DFT results

compound	space group	functional	result
hexagonal InAlS3	P61	r2SCAN	net magnetization 0.00 Bohr magnetons per atom
monoclinic AlSi3N5	Pm	r2SCAN	average volume per atom 10.5 A^3/atom